Relaxed structures from a DFT study of NH2NH adsorbed on Mo(321) precovered with 10.8 F per nm²

They can include metastable forms and reference structures, such as a clean host or a free molecule. Learned potentials proposed many of the starting structures, and made any amorphous part.

A slab (F12H3Mo66N2), relaxed in rev-vdW-DF2 with the first 30 atoms held:
83
Lattice="9.9571 0 0 -1.9914 11.1768 0 0 0 25" pbc="T T F"
Mo 0 0 6
Mo 7.966 1.863 6
Mo 5.974 3.726 6
Mo 3.983 5.588 6
Mo 1.991 7.451 6
Mo 0 9.314 6
Mo 2.987 0.532 6.841
Mo 0.996 2.395 6.841
Mo 8.961 4.258 6.841
Mo 6.97 6.121 6.841
Mo 4.978 7.983 6.841
Mo 2.987 9.846 6.841
Mo 5.974 1.065 7.683
Mo 3.983 2.927 7.683
Mo 1.991 4.79 7.683
Mo 0 6.653 7.683
Mo 7.966 8.516 7.683
Mo 5.974 10.379 7.683
Mo 8.961 1.597 8.525
Mo 6.97 3.46 8.525
Mo 4.978 5.322 8.525
Mo 2.987 7.185 8.525
Mo 0.996 9.048 8.525
Mo -0.996 10.911 8.525
Mo 3.983 0.266 9.366
Mo 1.991 2.129 9.366
Mo 0 3.992 9.366
Mo 7.966 5.854 9.366
Mo 5.974 7.717 9.366
Mo 3.983 9.58 9.366
Mo 6.992 0.814 10.215
Mo 4.997 2.687 10.227
Mo 3.011 4.537 10.199
Mo 1.027 6.405 10.211
Mo -0.968 8.255 10.207
Mo 6.987 10.132 10.21
Mo 0.047 1.308 11.088
Mo 8.013 3.176 11.095
Mo 6.008 5.034 11.093
Mo 4.026 6.898 11.086
Mo 2.048 8.761 11.084
Mo 0.053 10.622 11.078
Mo 6.991 7.474 11.837
Mo 4.993 0.024 11.863
Mo 3.005 1.869 11.877
Mo 1.033 3.739 11.866
Mo -0.987 5.594 11.854
Mo 4.994 9.325 11.862
Mo 7.931 0.419 12.746
Mo 1.975 6.01 12.732
Mo -0.027 7.871 12.746
Mo 7.943 9.732 12.719
Mo 5.967 2.29 12.771
Mo 4.003 4.153 12.825
Mo 0.992 1.119 13.493
Mo 8.992 3.006 13.513
Mo 7.005 4.907 13.492
Mo 5.059 6.735 13.531
Mo 3.029 8.623 13.536
Mo 0.994 10.377 13.49
Mo 1.941 3.451 14.309
Mo 8.008 7.162 14.324
Mo 3.97 1.49 14.36
Mo 0.022 5.27 14.368
Mo 5.99 9.039 14.355
Mo 3.936 10.847 14.389
F 9.046 1.237 14.664
F 7.112 3.137 14.688
F 3.141 6.874 14.704
F 1.124 8.66 14.698
F -0.878 10.549 14.658
N 3.781 4.21 15.015
F 6.005 5.693 15.248
H 3.726 5.075 15.566
N 4.527 3.206 15.722
F 2.329 1.905 15.761
H 5.512 3.477 15.824
F 7.233 8.354 15.846
F 1.147 4.535 15.931
F -0.797 6.406 15.883
F 5.214 10.184 15.888
F 4.991 0.552 15.984
H 4.112 3.032 16.648

A slab (F12H3Mo66N2), relaxed in rev-vdW-DF2 with the first 30 atoms held:
83
Lattice="9.9571 0 0 -1.9914 11.1768 0 0 0 25" pbc="T T F"
Mo 0 0 6
Mo 7.966 1.863 6
Mo 5.974 3.726 6
Mo 3.983 5.588 6
Mo 1.991 7.451 6
Mo 0 9.314 6
Mo 2.987 0.532 6.841
Mo 0.996 2.395 6.841
Mo 8.961 4.258 6.841
Mo 6.97 6.121 6.841
Mo 4.978 7.983 6.841
Mo 2.987 9.846 6.841
Mo 5.974 1.065 7.683
Mo 3.983 2.927 7.683
Mo 1.991 4.79 7.683
Mo 0 6.653 7.683
Mo 7.966 8.516 7.683
Mo 5.974 10.379 7.683
Mo 8.961 1.597 8.525
Mo 6.97 3.46 8.525
Mo 4.978 5.322 8.525
Mo 2.987 7.185 8.525
Mo 0.996 9.048 8.525
Mo -0.996 10.911 8.525
Mo 3.983 0.266 9.366
Mo 1.991 2.129 9.366
Mo 0 3.992 9.366
Mo 7.966 5.854 9.366
Mo 5.974 7.717 9.366
Mo 3.983 9.58 9.366
Mo 6.998 0.808 10.216
Mo 4.999 2.667 10.19
Mo 3 4.545 10.193
Mo 1.014 6.399 10.209
Mo -0.976 8.257 10.216
Mo 6.993 10.122 10.218
Mo 0.036 1.32 11.111
Mo 8.015 3.169 11.087
Mo 6.012 5.038 11.073
Mo 4.022 6.911 11.07
Mo 2.037 8.758 11.093
Mo 0.043 10.624 11.092
Mo 4.996 0.015 11.843
Mo 2.995 1.865 11.828
Mo 0.991 3.752 11.86
Mo -0.975 5.59 11.901
Mo 7 7.455 11.878
Mo 5.001 9.305 11.864
Mo 7.944 0.41 12.742
Mo 5.917 2.294 12.725
Mo 3.95 4.152 12.665
Mo 2.003 6.027 12.734
Mo 0.013 7.879 12.737
Mo 7.968 9.716 12.737
Mo 1.034 1.179 13.535
Mo 6.896 4.832 13.481
Mo 3.038 8.623 13.547
Mo 1.026 10.473 13.512
Mo 5.03 6.697 13.598
Mo 9.073 3.034 13.669
Mo 2.083 3.455 14.335
Mo 3.977 1.548 14.351
Mo 0.003 5.303 14.35
Mo 7.898 7.122 14.4
Mo 5.972 9.038 14.38
Mo 3.982 10.839 14.362
F 6.961 2.981 14.543
F 1.101 8.707 14.65
F 9.041 1.165 14.654
F 3.088 6.852 14.668
F -0.87 10.584 14.661
N 5.749 5.413 15.194
F 9.08 3.785 15.647
H 5.173 4.706 15.675
F 1.531 4.801 15.761
F -0.572 6.647 15.815
F 7.323 8.569 15.847
F 5.186 0.843 15.879
F 3.332 2.802 15.878
F 5.197 10.186 15.914
N 6.745 5.984 16.065
H 7.303 5.25 16.526
H 6.349 6.622 16.771

A slab (F12H3Mo66N2), relaxed in rev-vdW-DF2 with the first 30 atoms held:
83
Lattice="9.9571 0 0 -1.9914 11.1768 0 0 0 25" pbc="T T F"
Mo 0 0 6
Mo 7.966 1.863 6
Mo 5.974 3.726 6
Mo 3.983 5.588 6
Mo 1.991 7.451 6
Mo 0 9.314 6
Mo 2.987 0.532 6.841
Mo 0.996 2.395 6.841
Mo 8.961 4.258 6.841
Mo 6.97 6.121 6.841
Mo 4.978 7.983 6.841
Mo 2.987 9.846 6.841
Mo 5.974 1.065 7.683
Mo 3.983 2.927 7.683
Mo 1.991 4.79 7.683
Mo 0 6.653 7.683
Mo 7.966 8.516 7.683
Mo 5.974 10.379 7.683
Mo 8.961 1.597 8.525
Mo 6.97 3.46 8.525
Mo 4.978 5.322 8.525
Mo 2.987 7.185 8.525
Mo 0.996 9.048 8.525
Mo -0.996 10.911 8.525
Mo 3.983 0.266 9.366
Mo 1.991 2.129 9.366
Mo 0 3.992 9.366
Mo 7.966 5.854 9.366
Mo 5.974 7.717 9.366
Mo 3.983 9.58 9.366
Mo 6.992 0.803 10.207
Mo 5.005 2.669 10.192
Mo 3.002 4.543 10.212
Mo 1.012 6.397 10.211
Mo -0.98 8.262 10.21
Mo 6.997 10.124 10.221
Mo 0.043 1.303 11.08
Mo 8.021 3.173 11.095
Mo 6.011 5.038 11.076
Mo 4.018 6.918 11.067
Mo 2.029 8.757 11.095
Mo 0.04 10.636 11.104
Mo 4.995 0.015 11.84
Mo 2.99 1.872 11.851
Mo 1.014 3.725 11.873
Mo -0.982 5.612 11.87
Mo 6.992 7.446 11.875
Mo 4.993 9.31 11.861
Mo 7.923 0.409 12.725
Mo 5.932 2.304 12.732
Mo 3.961 4.174 12.661
Mo 1.992 6.005 12.748
Mo -0.009 7.884 12.733
Mo 7.968 9.709 12.743
Mo 8.994 3.027 13.511
Mo 6.919 4.827 13.507
Mo 3.034 8.616 13.538
Mo 1.028 10.467 13.514
Mo 1.102 1.166 13.65
Mo 5.019 6.705 13.59
Mo 4.044 1.598 14.328
Mo 0.02 5.292 14.349
Mo 1.982 3.436 14.353
Mo 7.883 7.109 14.404
Mo 5.966 9.028 14.372
Mo 3.971 10.852 14.367
F 8.987 1.181 14.549
F 1.094 8.689 14.643
F -0.903 10.489 14.639
F 7.111 3.059 14.691
F 3.07 6.854 14.682
N 5.698 5.407 15.169
F 1.323 1.824 15.634
H 5.105 4.702 15.633
F 3.632 3.106 15.702
F -0.616 6.551 15.84
F 7.331 8.577 15.839
F 5.204 0.866 15.886
F 1.235 4.631 15.884
F 5.192 10.182 15.904
N 6.633 6.024 16.077
H 7.146 5.316 16.62
H 6.179 6.681 16.729
